Simulation summary

At the transition-state theory on RPBE//r2SCAN+rVV10 level, the reaction O-H* + O-HfBr3* → (O)2HfBr2* + HBr (later ligand exchange; following O-H* + HfBr4 → O-HfBr3* + HBr; the grafted Hf is bonded to one O and one OH of the surface) on non-crystalline SiO2 with 4.1 surface OH per nm² (1.45 nm² cell) (remark: r2SCAN+rVV10 missed its lab check on barriers; one patch of a glass that a learned potential made; the products lie above the transition state) shows a log10 k (k in s⁻¹) at 100 °C of 4.2, a log10 k (k in s⁻¹) at 200 °C of 6.1, a log10 k (k in s⁻¹) at 300 °C of 7.4 and a log10 k (k in s⁻¹) at 400 °C of 8.2.
At the DFT (r2SCAN) level, the F_C–Vac_C complex in 4H-SiC (in its lowest form at each charge) (remark: not checked against measurements) shows a relaxation volume of the defect with charge +1, electron chemical potential at the VBM of 3.5 Å3, a trace of the relaxation volume tensor for q = +1, EF at the CBM of 3.9 Å3, a ∂E^f/∂ε_biax, (001) plane, tensile ε > 0, q = +1, EF = VBM of 69 meV/%, a minimum ∂E_form/∂ε over orientations, uniaxial tension along [100] with lateral relaxation, charge state +1, Fermi level at Ev of -58 meV/% and a formation energy change per unit tensile strain under [100] uniaxial stress, highest value over orientations, q = +1, EF at the valence band maximum of 199 meV/%.
At the rev-vdW-DF2 level, the palladium phosphide PdP2 [C2/c, no. 15] (remark: not checked against measurements; counts from a falsely ferromagnetic state of an element) shows a harmonic formation enthalpy at 298 K relative to solid Pd and black P of -0.448 eV/atom.
At the DFT (r2SCAN) level, antipolar orthorhombic (Pbca) HfO2 with In on 3.12% of the cation sites and Ta on 3.12% of the cation sites (stress-free, one quasi-random Hf30InTaO64 cell) (remark: not checked against measurements) shows a theoretical band gap (counting any defect levels) of 4.3 eV.
At the rev-vdW-DF2 level, adsorbed NHNH on Ru(0001) with preadsorbed O at 11.8 atoms/nm² (1.02 nm² cell) shows a net atoms-in-molecules (AIM) charge of the adsorbate of -0.37 e, an adsorption-induced work function change of -0.68 eV and an ω_max of the adsorbate (harmonic) of 3273 1/cm.
At the r2SCAN+rVV10 level, w-Al0.67Sc0.33N:Gd with Gd at 8.33% of cation sites (stress-free, one quasi-random Al28Sc16Gd4N48 cell) (remark: not checked against measurements) shows a lattice parameter a of 3.326 angstrom and a c of 5.044 angstrom.
At the LAK on r2SCAN geometries level, a Ga atom (bonded to 3 O; to 4 O without the defect; 1.34 Å from the defect) at an O vacancy holding one H (charge -1; as H on metal; the missing O was bonded to 1 In, 2 Ga and 1 Zn; nearest metals Ga at 1.3 Å, In at 1.7 Å, Zn at 2.7 Å, Ga at 3.1 Å and Zn at 3.3 Å) in amorphous multicomponent oxide with In, Ga and Zn cations in a mole ratio of 2:1:3 (remark: such values missed their lab check; a learned potential made the glass; metals trap two of the electrons, and in HSE06 such forms are almost never as stable as charge +1) shows a ⁷¹Ga quadrupolar coupling constant C_Q of 18.3 MHz.
According to r2SCAN-D4//ωB97X-D3(BJ), the gas-phase dissociative ionization e⁻ + tBuSH → (CH3)2CSH + CH3⁺ + 2 e⁻ (parent molecule: tert-butanethiol) (remark: not checked against measurements) has a thermochemical threshold Eth(0 K) of 13.22 eV.